Hf$_{2}$NbCN$_{2}$ (P3m1), Mo substituting for Hf ($\mathrm{Mo_{Hf}}$) (next to 6 N), 1/8 substitution by r2SCAN → ΔE$_{sub}$ 3.11 eV
Nb3Al8 (C2/m), Ge substituting for Al (site 2 of 4), 1 in 24 by PBE → ΔE$_{sub}$ 0.17 eV
B2 ScAg (Pm$\bar{3}$m), Ta substituting for Sc ($\mathrm{Ta_{Sc}}$), 1/16 substitution by optB86b-vdW (remark: doubtful: it includes the strain energy of another functional's geometry) → ΔE$_{sub}$ 2.28 eV
ordered Sc$_{0.75}$Al$_{0.25}$N (Cmmm), C substituting for N ($\mathrm{C_{N}}$) (next to 1 Al and 5 Sc), 1/16 substitution by PBEsol → ΔE$_{sub}$ 4.20 eV
α′-Ag3In (Pm-3m), Zn substituting for In, 1 in 8 by LDA (remark: doubtful: it includes the strain energy of another functional's geometry) → ΔE$_{sub}$ 0.04 eV
In$_{2}$GaAlN$_{4}$ (P3m1), Cd substituting for Al ($\mathrm{Cd_{Al}}$), 1/4 substitution by PBEsol → ΔE$_{sub}$ 4.67 eV
Li$_{2}$HfWO$_{6}$ (R3), Pd substituting for Li ($\mathrm{Pd_{Li}}$) (3-fold site), 1/8 substitution by PBE → ΔE$_{sub}$ 5.48 eV
GaAlN2 (P3m1), Pb substituting for Al (site 2 of 2), 1 in 8 by PET-MAD-S 1.6 (machine-learned potential) → ΔE$_{sub}$ 5.84 eV
ZrGe$_{3}$Si$_{2}$N$_{8}$ (Imm2), Sn substituting for Ge ($\mathrm{Sn_{Ge}}$) (6-fold site), 1/6 substitution by PET-OMat-S (machine-learned potential) → ΔE$_{sub}$ 0.95 eV
dinickel boride (I4/mcm), P substituting for B ($\mathrm{P_{B}}$), 1/8 substitution by PBEsol → ΔE$_{sub}$ -0.16 eV
RuAl$_{2}$ (Fddd), Zn substituting for Al ($\mathrm{Zn_{Al}}$), 1/16 substitution by r2SCAN → ΔE$_{sub}$ 1.26 eV
RuCuAl$_{2}$ (P4/mmm), Si substituting for Al ($\mathrm{Si_{Al}}$), 1/16 substitution by PET-MAD-S 1.6 (machine-learned potential) → ΔE$_{sub}$ 0.42 eV
ordered In$_{0.5}$Ga$_{0.5}$N (R3m), Sn substituting for In ($\mathrm{Sn_{In}}$), 1/7 substitution by PBEsol → ΔE$_{sub}$ 0.35 eV
In$_{2}$Ga$_{3}$As$_{3}$Sb$_{2}$ (P1), Ge substituting for Sb ($\mathrm{Ge_{Sb}}$) (next to 1 Ga and 3 In), 1/6 substitution by r2SCAN (remark: doubtful) → ΔE$_{sub}$ 0.55 eV
WMoSe$_{2}$Te$_{2}$ (P3m1), Sb substituting for Se ($\mathrm{Sb_{Se}}$) (next to 3 Mo), 1/8 substitution by rev-vdW-DF2 → ΔE$_{sub}$ 1.79 eV
LaAu (Cmcm), Zr substituting for La ($\mathrm{Zr_{La}}$), 1/12 substitution by r2SCAN → ΔE$_{sub}$ 1.23 eV
SnGe5Si2 (P3m1), Sb substituting for Sn, 1 in 4 by rev-vdW-DF2 → ΔE$_{sub}$ 0.42 eV
Hf$_{2}$Ta$_{3}$NbC$_{6}$ (Pm), O substituting for C ($\mathrm{O_{C}}$) (site 2 of 6), 1/12 substitution by r2SCAN → ΔE$_{sub}$ -3.08 eV
InGa$_{2}$As$_{2}$Bi (P3m1), Sn substituting for Bi ($\mathrm{Sn_{Bi}}$), 1/4 substitution by PET-OMat-S (machine-learned potential) → ΔE$_{sub}$ -0.28 eV
Na3AgIn2 (Fd-3m), Cd substituting for Ag, 1 in 4 by PET-OMat-S (machine-learned potential) → ΔE$_{sub}$ 0.12 eV
Ga3AlN2As2 (P3m1), Mg substituting for Al, 1 in 4 by AM05 (remark: doubtful: it includes the strain energy of another functional's geometry) → ΔE$_{sub}$ 0.74 eV
NiAs-type PtSn (P6$_{3}$/mmc), Au substituting for Pt ($\mathrm{Au_{Pt}}$), 1/16 substitution by PBE → ΔE$_{sub}$ 0.80 eV
trisodium antimonide (Cmcm), Sn substituting for Sb ($\mathrm{Sn_{Sb}}$), -1.2% (11$\bar{2}$0) epitaxial strain, dopant fraction 1/8 by PET-OMat-S+D3(BJ) (machine-learned potential) → ΔE$_{sub}$ 1.37 eV
HfSiC$_{2}$ (Cmc2$_{1}$), Ga substituting for Si ($\mathrm{Ga_{Si}}$), at a (10$\bar{1}$0) biaxial strain of +1.5% (ordered structure's axes), site fraction 1/8 by PET-MAD-S 1.6 (machine-learned potential) → ΔE$_{sub}$ 1.17 eV